Computed values

formula & symmetry & system & functional & result \\
\hline
MgHfPd2Bi2 & I-42d & - & HSE06 with spin–orbit coupling & intrinsic electron or hole concentration at 300 K 7.6e+18 cm⁻³; intrinsic electron or hole concentration at 600 K 2.8e+19 cm⁻³; intrinsic electron or hole concentration at 900 K 6.2e+19 cm⁻³ \\
rhombohedral BaNiSe2O8 & R-3 & - & HSE06 & clamped-ion dielectric permittivity ε(∞) 3.10; refractive index (RI) 1.76; birefringence 0.052; reflectance in the transparent region below the gap 0.076; electronic polarisability 16.1 Å³ per formula unit \\
half-Heusler NiSbSc & - & T = 600 K & r2SCAN & cubic anharmonicity of the forces at classical thermal amplitudes as a percentage of the harmonic term 20; 4ph percentage of the scattering rate of heat-carrying modes 8; percentage of κ$_{lat}$ carried by phonon coherences 1 \\
kermesite (OS$_{2}$Sb$_{2}$) & P$\bar{1}$, triclinic & - & r²SCAN+rVV10 & shortest Sb–O bond length 2.02 Å; shortest Sb–S bond length 2.44 Å \\